First-principles data

Within r2SCAN+rVV10, the band of the Si-O stretch of OH bonded to Si (mixed with the motion of the slab's own bonds; the higher in wavenumber of 2 such; 2 modes per cell) at the reacting site after the step Ru(chd)(CO)3 → Ru(chd)(CO)2* + CO (chd = 1,3-cyclohexadiene) on OH-terminated α-cristobalite SiO2(101) with 4.9 single Si-OH groups per nm² (1.6 nm² surface cell) (remark: not checked against measurements; the product may have lower forms) is found to have an infrared intensity I⊥ (per cell, field perpendicular to the surface plane) of 77 km/mol.

Within rev-vdW-DF2, the band of the bend of OH bonded to Ga (the lower in wavenumber of 2 such; one mode per cell) at the reacting site after the step O-H* + O-AlMe2* → (O)2AlMe* + CH4 (earlier: AlMe3 monomer binds at O-H and loses Me as CH4) on a-InGaZnO4 (6.9 OH/nm²) (1.2 nm² surface cell) (remark: not checked against measurements; one small patch, and a learned potential made the glass; the product may have lower forms) is found to have an infrared intensity I⊥ (per cell, field perpendicular to the surface plane) of 6.1 km/mol.

Within PBEsol, the band of the bend of OH bonded to two Hf (the lower in wavenumber of 2 such; 2 modes per cell) at the reacting site before the step O-H* + MoOCl4 → O-MoOCl3* + HCl on hydroxylated monoclinic HfO2(-111), with 2.3 terminal OH and 2.3 bridging OH per nm² (1.3 nm² cell) (remark: not checked against measurements; other bonds also changed, which the equation doesn't show) is found to have an infrared intensity I⊥ (per cell, field perpendicular to the surface plane) of 43 km/mol.

Within r2SCAN+rVV10, the band of the wag of CH2 bonded to two C (mixed with the bend of CH bonded to two C and Ru; C-C stretch of CH bonded to two C and Ru; one mode per cell) at the reacting site after the step N-H* + Ru(EtCp)(dmpd) → N-Ru(EtCp)* + Hdmpd (dmpd = 2,4-dimethylpentadienyl) on (0001)-oriented β-Si3N4 with 6.0 NH2 and 6.0 NH surface species per nm² (1.5 nm² surface cell) (remark: not checked against measurements; the product may have lower forms) is found to have an infrared intensity I⊥ (per cell, field perpendicular to the surface plane) of 4.9 km/mol.

Within PBEsol, the band of the O-C stretch of CH3 bonded to O (2 modes per cell) at the reacting site after the step O-H* + SiPh(OMe)3 → O-SiPh(OMe)2* + MeOH on hydroxylated α-Al2O3(0001) surface with 15.3 bridging OH groups per nm² (1.4 nm² surface cell) (remark: not checked against measurements; the product may have lower forms) is found to have an infrared intensity I⊥ (per cell, field perpendicular to the surface plane) of 63 km/mol.

Within PBEsol, the band of the C-H stretch of CH3 bonded to N (the highest in wavenumber of 6 such; one mode per cell) at the reacting site after the step Hf(NMe2)4 → Hf(NMe2)3* + NMe2* on bare AlN(10-10) surface with no adsorbates (0.9 nm² surface cell) (remark: not checked against measurements; the product may have lower forms) is found to have an infrared intensity I⊥ (per cell, field perpendicular to the surface plane) of 0.5 km/mol.

Within r2SCAN+rVV10, the band of the rock of CH3 bonded to C (the lower in wavenumber of 2 such; 2 modes per cell) at the reacting site after the step Si-H* + Hf(MeCp)2Me(OMe) → Si-Hf(MeCp)2(OMe)* + CH4 on dimerized Si(100) slab (2×1 reconstruction, one terminal H per dimer atom) (1.2 nm² surface cell) (remark: not checked against measurements; the product may have lower forms) is found to have an infrared intensity I⊥ (per cell, field perpendicular to the surface plane) of 0.5 km/mol.

Within PBEsol, the band of the antisymmetric N-H stretch of weakly hydrogen-bonded NH2 bonded to Ga (4 modes per cell) at the reacting site before the step N-H* + HfCl4 → N-HfCl3* + HCl on GaN(10-10), with one NH2 on each top Ga and one H on each top N (1.0 nm² cell) (remark: not checked against measurements; rough, from few k-points) is found to have an in-plane IR intensity per cell (x + y) of 100 km/mol.

Within PBEsol, the band of the C-O stretch of CO bonded to Ru (one mode per cell) at the reacting site after the step Ni(CO)4 → Ni(CO)3* + CO* on Ru(0001) with no preadsorbed species (1.0 nm² surface cell) (remark: not checked against measurements; the product may have lower forms) is found to have an infrared intensity I⊥ (per cell, field perpendicular to the surface plane) of 86 km/mol.

The band of the Ir-C stretch of CH3 bonded to Ir (one mode per cell) at the reacting site after the step Pt(MeCp)Me3 → Pt(MeCp)Me2* + Me* on Ir(111) with no preadsorbed species (1.0 nm² surface cell) was studied in r2SCAN+rVV10 (remark: not checked against measurements; other bonds also changed, which the equation doesn't show; the product may have lower forms), where its infrared intensity I⊥ (per cell, field perpendicular to the surface plane) equals 0.0 km/mol.